First-principles data

* (010) Ga3NPSb surface in Cm, 5.6 Å thick: DFT-r2SCAN ionization potential 5.3 eV
* (100) AlZrTaO6 surface in P42nm, 9.3 Å thick: DFT-r2SCAN ionization potential 8.0 eV
* Cs3ClBr2 in P-3m1, (10-10) surface, 17.4 Å film: DFT (LDA) ionization potential 4.9 eV
* (101) ThCr2Si2-type BaRu2As2 surface, 3.9 Å thick: vdW-DF ionization potential 3.9 eV
* SnZnSeTe in P63mc, ultrathin sheet, 1-layer slab: DFT-r2SCAN (remark: doubtful) ionization potential 6.3 eV
* C3NH5Br, substitutional I impurity at the Br site in a sheet, 1-in-4 replacement: DFT-PBEsol (remark: doubtful) ionization potential 6.5 eV
* LaYO2Te in I4mm, (100) surface, 8.0 Å film: r2SCAN+rVV10 ionization potential 2.9 eV
* (010) La4N2SSe2 surface in C2/m, 4.0 Å thick: GAM ionization potential 3.6 eV
* (001) scandium(III) telluride surface in Fddd, 6.1 Å thick: DFT-HSE06 ionization potential 5.3 eV
* SiGe in Fmmm, (100) surface, 13.7 Å film, hydrogen-capped: r2SCAN+SOC ionization potential 4.5 eV
* (11-20) ordered Hg0.75Zn0.25Se0.5Te0.5 surface in R3m, 4.4 Å thick: GAM ionization potential 5.2 eV
* (100) KNaEuNbO5 surface in P4/nmm, 5.6 Å thick: HSEsol ionization potential 6.1 eV
* Mg2ZnTe3 in Cc, (010) surface, 13.4 Å film: rev-vdW-DF2 ionization potential 5.8 eV
* (100) layered perovskite NaLaTiO4 surface, 9.4 Å thick: mBEEF ionization potential 5.2 eV
* (100) InGa2N2As surface in Imm2, 6.9 Å thick: DFT-HSE06 ionization potential 4.6 eV
* Nb2Sn3S6Se4 in Cm, ultrathin sheet, 1-layer slab: DFT (LDA) (remark: doubtful) ionization potential 5.7 eV
* Mg2AgInS4 in Cm, (010) surface, 8.1 Å film: DFT-r2SCAN ionization potential 5.9 eV
* titanium disulfide in R3m, ultrathin sheet, 5-layer stack: r2SCAN+D3(BJ) (remark: doubtful: the smearing may have much effect on the result) ionization potential 6.3 eV
* WMoSSe3, neutral Se vacancy (site 2 of 3) in a sheet, 36-atom cell: DFT-PBEsol (remark: doubtful) ionization potential 5.5 eV
* (010) Cd2ZnTe3 surface in Cc, 20.2 Å thick: DFT-PBEsol ionization potential 5.2 eV
* (010) YScIn2N4 surface in P21/m, 8.3 Å thick: DFT-HSE06 ionization potential 4.3 eV
* (001) NaIn2I3 surface in Immm, 14.3 Å thick: TM ionization potential 5.0 eV
* HgGeSe in Pmn21, (100) surface, 11.6 Å film: DFT-PBEsol ionization potential 4.6 eV
* HfSn2S3Se3, substitutional Pb impurity at the Sn site (next to 4 S and 2 Se) in a sheet, Pb doping level: 25%: DFT-HSE06 ionization potential 6.7 eV